Computed values

B2NbTi(001) slab (space group Amm2, orthorhombic), slab: large; r²SCAN; adsorption energy of O by r2SCAN -2.118 eV
HgPPt5 (space group P4/mmm, tetragonal); r²SCAN; adsorption energy of O by r2SCAN 0.082 eV; adsorption energy of OOH by r2SCAN 3.05 eV; adsorption energy of O less that of OOH by r2SCAN -2.97 eV
B3Mn5(001) slab (space group I4/mcm, tetragonal); r²SCAN; adsorption energy of O by r2SCAN -1.19 eV
GeSiTi(131) slab (space group Cmcm, orthorhombic), slab: large; r²SCAN; adsorption energy of O by r2SCAN -1.23 eV
AlNbRh2(102) slab (space group P4/mmm, tetragonal); r²SCAN; adsorption energy of O by r2SCAN -2.15 eV; adsorption energy of CO by r2SCAN -2.27 eV; adsorption energy of O less that of CO by r2SCAN 0.115 eV
B2Co2Ta(112) slab (space group I4/mmm, tetragonal); r²SCAN; adsorption energy of O by r2SCAN -1.484 eV
PtScSi(210) slab (space group Pnma, orthorhombic), slab: large; r²SCAN; adsorption energy of O by r2SCAN -2.53 eV
AlBMo MAB phase(010) slab; r²SCAN; adsorption energy of O by r2SCAN -1.69 eV; adsorption energy of N by r2SCAN -1.34 eV; adsorption energy of N less that of O by r2SCAN 0.351 eV